tetragonal SrTiO3 (I4/mcm), vacancy of Ti, net spin 1 μB at charge -3 and 0 μB at charge -4 by DD-r²SCAN + one-dimensional multiphonon theory with HSE06 coupling (remark: one charge is never the lowest (negative U); depends on the cell's size; may include a distortion of the host itself; such values missed their lab check badly, and real capture can be far faster) → direct multiphonon-emission cross section for conduction-band electron capture at room temperature, q = -3 8.3e-19 cm²
cubic Y$_{2}$O$_{3}$, point defect Vac$_{Y}$, yttrium site having 6 oxygen neighbours, mean distance 2.28 Å, excess of spin-up over spin-down worth 0 μB at charge -1 and 1 μB at charge -2, charge -1 relaxed to a metastable form by HISS + one-dimensional multiphonon theory with HSE06 coupling (remark: one charge is never the lowest (negative U); a lower electronic state was found; one charge would lose its carrier to a band; the host also self-traps holes; other routes probably dominate; such values missed their lab check badly, and real capture can be far faster) → direct nonradiative multiphonon hole capture cross section at room temperature, initial charge state -2 1.2e-24 cm²